## ordered In$_{0.75}$Al$_{0.25}$Sb (space group I-42m), Hg$_\text{In}$ center (site 2 of 2), site fraction 1/12
DFT (PBEsol) results
substitution energy E$_{sub}$: 0.64 eV